Computed values

At the DFT-PBE level, BiSb₅Ni₆ (R32) (remark: doubtful: it includes the strain energy of another functional's geometry) shows an energy of mixing from BiNi and SbNi in the P63/mmc structure of 3.352 meV/atom.